DFT results

At the HSE06 level, V_O with added F near the a-La2O3/a-SiO2 interface (1.8 Å into the amorphous La2O3 from interface 1) (remark: one site in one model) shows a total spin magnetization in charge state +2 of 1 Bohr magnetons, a shortest bond distance from the F atom, to a neighbouring La, charge state +2 of 2.408 Å, an IAO partial charge on F (charge state +2) of -0.51 e and a peak single-atom spin from Hirshfeld population analysis, on O, in the +2 charge state of 0.48 Bohr magnetons.
At the HSE06 level, a Si dangling bond (backed by three Si, a model of the Pb1 centre) with Al in place of the Si near the interface of Si4O5N2 on Si(001) (1.1 Å into the Si from interface 2) (remark: one site in one model) shows a total spin magnetization in charge state 0 of 0.00 Bohr magnetons, a shortest bond distance from the Al atom, to a neighbouring Si, charge state 0 of 2.361 Å and an IAO partial charge on Al (charge state 0) of 0.20 e.
According to HSE06, interstitial O near the interface of SiO2 on the polar faces of 4H-SiC (model 3) (1.0 Å into the amorphous SiO2 from interface 1, the Si face, (0001), of 4H-SiC against SiO2, bonded to 2 Si at charge 0, bonded to 2 Si at charge -2) (remark: one site in one model; the defect moves or rebonds away from this site) has a total spin magnetization in charge state 0 of 0.00 Bohr magnetons, a shortest bond distance from the O atom, to a neighbouring Si, charge state 0 of 1.636 Å and an IAO partial charge on O (charge state 0) of -0.89 e.
According to HSE06, the N-decorated V_O near the interface between the (001) face of monoclinic HfO2 and amorphous SiO2 (1.5 Å into the monoclinic HfO2 from interface 1) (remark: one site in one model) has a total spin magnetization in charge state +4 of 1 Bohr magnetons, a shortest bond distance from the N atom, to a neighbouring O, charge state +4 of 1.295 Å, an IAO partial charge on N (charge state +4) of 0.06 e and a peak single-atom spin from Hirshfeld population analysis, on N, in the +4 charge state of 0.48 Bohr magnetons.
At the HSE06 level, interstitial H near the HfO2/Ga-terminated GaAs(001) interface (2.5 Å into the GaAs from interface 2, the lower cation-terminated (001) face of GaAs against HfO2, bonded to 1 As at charge +1, bonded to 1 Ga at charge -1) (remark: one site in one model; its depth differs with its charge) shows a total spin magnetization in charge state -1 of 0.00 Bohr magnetons, a shortest bond distance from the H atom, to a neighbouring Ga, charge state -1 of 1.664 Å and an IAO partial charge on H (charge state -1) of -0.19 e.
At the HSE06 level, free-standing 2H-phase WS2 monolayer with one S atom replaced by NH3 (remark: the same atoms are lower as another defect; such sites, shapes and spins missed their lab check) shows a M_tot (spin only, q = +2) of 0.0 Bohr magnetons, a M_tot (spin only, q = +1) of 1 Bohr magnetons, a M_tot (spin only, q = 0) of 0.0 Bohr magnetons and a M_tot (spin only, q = -1) of 1 Bohr magnetons.
According to HSE06, V_Si near the interface of HfO2 over SiO2 on Si(110) (4.4 Å into the Si from interface 1, the upper (110) face of Si against SiO2, at a site bonded to 4 Si) (remark: one site in one model) has a total spin magnetization in charge state -2 of 0.00 Bohr magnetons and a R_min(Si-Si) across the vacancy (charge -2) of 2.67 Å.
At the HSE06 level, a V_As–2H complex near the Al2O3/Ga-terminated GaAs(001) interface (1.7 Å into the GaAs from interface 1, the upper cation-terminated (001) face of GaAs against Al2O3) (remark: one site in one model) shows a total spin magnetization in charge state 0 of 1 Bohr magnetons and a peak single-atom spin from Hirshfeld population analysis, on Ga, in the 0 charge state of 0.21 Bohr magnetons.
At the HSE06 level, an In vacancy in the interfacial region of pseudomorphic In0.5Ga0.5As on InP(001) (3.7 Å into the InP from interface 1, at a site bonded to 4 P) (remark: one site in one model; the defect moves or rebonds away from this site) shows a total spin magnetization in charge state +1 of 0.00 Bohr magnetons and a R_min(P-P) across the vacancy (charge +1) of 2.25 Å.
According to HSE06, an O monovacancy close to the am-SiO2/beta-Ga2O3(-201) heterointerface (6.1 Å into the β-Ga2O3 from interface 1, at a site bonded to 4 Ga) (remark: one site in one model) has a total spin magnetization in charge state +1 of 1 Bohr magnetons, a R_min(Ga-Ga) across the vacancy (charge +1) of 3.22 Å and a peak single-atom spin from Hirshfeld population analysis, on Ga, in the +1 charge state of 0.19 Bohr magnetons.
According to HSE06, P on Si's site with added H near the interface of Si3N4 on Si(001) (9.3 Å into the Si from interface 1) (remark: one site in one model; the passivant doesn't stay bonded at the defect; its depth differs with its charge) has a total spin magnetization in charge state 0 of 0.00 Bohr magnetons.
At the HSE06 level, substitutional carbon (C_O) with additional hydrogen near the a-HfO2/a-InGaZnO4 heterointerface (1.0 Å into the amorphous InGaZnO4 from interface 2) (remark: one site in one model) shows a total spin magnetization in charge state +2 of 1 Bohr magnetons and a peak single-atom spin from Hirshfeld population analysis, on C, in the +2 charge state of 0.46 Bohr magnetons.
According to HSE06+D3(BJ), interstitial H near the interface of amorphous HfO2 on monolayer WS2 (6.0 Å into the amorphous HfO2 from interface 1, bonded to 1 O at charge +1, bonded to 2 Hf at charge -1) (remark: one site in one model; its depth differs with its charge) has a total spin magnetization in charge state +1 of 0.00 Bohr magnetons, a shortest bond distance from the H atom, to a neighbouring O, charge state +1 of 0.980 Å and an IAO partial charge on H (charge state +1) of 0.38 e.
According to HSE06, an As vacancy in the interfacial region of pseudomorphic Al0.25Ga0.75As on GaAs(001) (7.8 Å into the Al0.25Ga0.75As from interface 2, at a site bonded to 1 Al + 3 Ga) (remark: one site in one model) has a total spin magnetization in charge state -2 of 1 Bohr magnetons, a min. Al-Ga distance across vacancy (charge state -2) of 2.69 Å and a peak single-atom spin from Hirshfeld population analysis, on Ga, in the -2 charge state of 0.28 Bohr magnetons.
At the HSE06 level, Fe_Ga defect near the interface between amorphous Al2O3 and the amorphous InGa3Zn2O8 beneath it (0.4 Å into the amorphous InGa3Zn2O8 from interface 1, at a site bonded to 4 O) (remark: one site in one model) shows a total spin magnetization in charge state 0 of 5 Bohr magnetons, a shortest bond distance from the Fe atom, to a neighbouring O, charge state 0 of 1.837 Å, an IAO partial charge on Fe (charge state 0) of 1.79 e and a peak single-atom spin from Hirshfeld population analysis, on Fe, in the 0 charge state of 4.18 Bohr magnetons.
According to HSE06, B on Si's site with added H near the SiO2/Si(001) interface, model 3 (7.7 Å into the Si from interface 1) (remark: one site in one model) has a total spin magnetization in charge state 0 of 0.00 Bohr magnetons.
According to HSE06, interstitial H near the a-La2O3/a-HfO2 interface (2.6 Å into the amorphous HfO2 from interface 1, bonded to 1 O at charge +1, bonded to 1 Hf + 2 La at charge -1) (remark: one site in one model) has a total spin magnetization in charge state +1 of 0.00 Bohr magnetons, a shortest bond distance from the H atom, to a neighbouring O, charge state +1 of 0.973 Å and an IAO partial charge on H (charge state +1) of 0.38 e.
At the HSE06+D3(BJ) level, a Se vacancy with added F near the interface of amorphous Al2O3 on monolayer WSe2 (1.6 Å into the monolayer WSe2 from interface 1) (remark: one site in one model) shows a total spin magnetization in charge state -3 of 0.00 Bohr magnetons, a shortest bond distance from the F atom, to a neighbouring Al, charge state -3 of 1.644 Å and an IAO partial charge on F (charge state -3) of -0.60 e.
At the HSE06 level, a Ga dangling bond (backed by three N) with added NH2 near the interface of HfO2 on GaN(0001) (0.7 Å into the GaN from interface 1, the Ga face, (0001), of GaN against HfO2) (remark: one site in one model; the passivant also bonds to other atoms; its depth differs with its charge) shows a total spin magnetization in charge state +2 of 0.00 Bohr magnetons.
According to HSE06, V_As defect in the interface region of Al2O3 on In0.5Ga0.5As(110) (9.1 Å into the In0.5Ga0.5As from interface 2, the lower (110) face of In0.5Ga0.5As against Al2O3, at a site bonded to 2 Ga + 2 In) (remark: one site in one model) has a total spin magnetization in charge state 0 of 1 Bohr magnetons, a R_min(In-In) across the vacancy (charge 0) of 3.04 Å and a peak single-atom spin from Hirshfeld population analysis, on Ga, in the 0 charge state of 0.34 Bohr magnetons.
According to HSE06, the in-layer H interstitial defect in free-standing ML 1T-ZrSe2 (remark: the same atoms are lower as another defect; such sites, shapes and spins missed their lab check) has a M_tot (spin only, q = +1) of 0.0 Bohr magnetons, a H–Se bond length to the nearest neighbor (q = +1) of 1.51 Å, a Bader charge of H for the defect in charge state +1 of -0.19 e, a M_tot (spin only, q = -1) of 0.0 Bohr magnetons, a H–Zr bond length to the nearest neighbor (q = -1) of 2.07 Å and a Bader charge of H for the defect in charge state -1 of -0.49 e.
According to HSE06, near-interface V_Al, SiO2 on the polar faces of Al0.25Ga0.75N (5.8 Å into the Al0.25Ga0.75N from interface 1, the metal face, (0001), of Al0.25Ga0.75N against SiO2, at a site bonded to 4 N) (remark: one site in one model) has a total spin magnetization in charge state -1 of 2 Bohr magnetons, a R_min(N-N) across the vacancy (charge -1) of 3.34 Å and a peak single-atom spin from Hirshfeld population analysis, on N, in the -1 charge state of 0.74 Bohr magnetons.
According to HSE06, the F-on-S substitutional defect in unsupported monolayer 2H-MoS2 subjected to 2% equibiaxial compression (remark: the spin is unsure; such sites, shapes and spins missed their lab check) has a M_tot (spin only, q = -1) of 0.0 Bohr magnetons.